Calculated properties

Ru substituting for Si at the coincidence interface of C54 TiSi2(001) with Ru(0001), most stable site, one solute atom per 0.79 nm², matched at 1:3 surface cells, rotated by 29.9°, Ru strained by 2% and 1.4%, with a the shortest axis and c the longest | r2SCAN (remark: an idealized interface, with no sites tried inside the Ru) | shortest Ru-Si distance from the solute: 2.50 Å | shortest Ru-Ti distance from the solute: 2.50 Å | shortest Ru-Ru distance from the solute: 2.71 Å | Bader charge of the Ru solute: -0.73 e | Voronoi volume of the Ru solute: 13.5 Å³